Computed values

PBEsol gives A15 Mo₃Al (space group Pm3̄n) a bulk modulus of 240 GPa.
r2SCAN+rVV10 gives Ba5AgSi2O (space group I4/mcm) a density of 4.87 g/cm³, an energy above competing phases of 94 meV/atom, a cohesive energy of 3.87 eV/atom and a states at Fermi level of 0.54 per eV per atom.
r2SCAN gives MgAl₇Sb₈ (space group F4̄3m) a mean energy of a set of vacancies of 1.25 eV.
r2SCAN predicts that Zr₃₁SbO₆₄ (space group I4̄m2) has a formation energy of -3.63 eV/atom.
PBEsol gives TiVB3 (space group Cmcm) a density of 5.09 g/cm³, an energy above competing phases of 18 meV/atom and a states at Fermi level of 0.16 per eV per atom.
r2SCAN predicts that Ta8N13 (space group Pmm2) (no spin) has a density of 9.92 g/cm³, a cohesive energy of 7.23 eV/atom and a states at Fermi level of 0.11 per eV per atom.
r2SCAN predicts that Sr₃Ru₄O₁₆ (space group P4̄) has a bulk modulus of 42 GPa.
r2SCAN+U+rVV10 gives the (100) surface of Cu2O (space group C2/m) an ionization energy of 4.89 eV. In the lab, Cu2O (Pn-3m) shows an ionisation energy of 5.15 eV (photoemission threshold).
HSE06 gives Sr₉In₂As₆Te₃ (space group C2/m) a theoretical band gap of 1.54 eV.
r2SCAN gives Pd3Se8 (space group R-3) a formation energy of -0.23 eV/atom.
r2SCAN+rVV10 predicts that VO₂F (space group Cc) has a theoretical band gap of 1.86 eV.
r2SCAN predicts that Pb₃Hf₂O₁₀(150) surface (space group Pca2₁) has a surface energy of 1.24 J/m2.
r2SCAN predicts that Zn₃OH₂(OH)₂ (space group Imm2) has a formation energy of -0.91 eV/atom.
r2SCAN+rVV10 predicts that GeAs₂O₇(1̄41) surface (space group P1̄) has a semilocal electron affinity of 6.70 eV and a semilocal ionisation energy of 10.22 eV.
r2SCAN predicts that Li₃GdNb₂₀O₃₂ (space group P1) (remark: the magnetic order is undecided) has a net magnetic moment of 0.16 μB/atom.
r2SCAN+rVV10 predicts that La₃InTe₂(103) surface (space group Immm) has a surface energy of 0.69 J/m2.